DFT results

Sr3GeO (Pnma)
functional: r2SCAN+rVV10
average electron effective mass: 0.25 m0

orthorhombic Cs₂FeSnBr₆ (Immm)
functional: r2SCAN+U+rVV10
average electron effective mass: 1.20 m0

triclinic C₁₀H₄Cl₂N₂S (P1̄)
functional: r2SCAN+rVV10
average electron effective mass: 3.10 m0

monoclinic Rb₂PuSe₃ (C2/m)
functional: r2SCAN+rVV10
average electron effective mass: 11.00 m0

monoclinic YBiO₃ (C2/c)
functional: DFT-r2SCAN
average electron effective mass: 0.69 m0

orthorhombic SrIn₂Se₄ (Fddd)
functional: r2SCAN+rVV10
average electron effective mass: 0.23 m0

orthorhombic Li₂O (lithium oxide) (Pnma)
functional: DFT-r2SCAN
average electron effective mass: 0.82 m0

tetragonal Ag₅AlF₈ (I4̄)
functional: DFT-r2SCAN
average electron effective mass: 0.55 m0